Simulation summary

crystal & symmetry & system & functional & E$_{surf}$ [J/m^2] \\
\hline
Sc4ZrP5 & Immm & (010) surface & DFT-r2SCAN & 0.84 \\
Ta2MoC3 & P63/mmc & (20-21) surface & DFT-r2SCAN & 2.50 \\